Task: estimate the r²SCAN result for cubic perovskite CaFeO3 (Pm-3m).
Answer: mass density 4.548 g/cc, average nearest-neighbour interatomic distance 2.028 angstrom, lattice parameter a 3.745 angstrom and average of the 12 shortest interatomic distances from the Ca site 2.648 angstrom